formula  space group  theory  result
Sc₅Ga₂Sn  I4/mcm  DFT (r2SCAN)  average volume per atom 21.6 Å³ per atom
NaHf₂(AsO₄)₃  R3̄c  DFT (r2SCAN)  B0 87 GPa